MACE-MPA-0 (machine-learned potential) predicts that Na2TaNbO6 [P4/m, no. 83] (remark: doubtful: the cell and its end members may not have kept one structure) has an enthalpy of mixing ΔH_mix from the P4/mbm end members NaNbO3 and NaTaO3 of -1.341 meV atom⁻¹.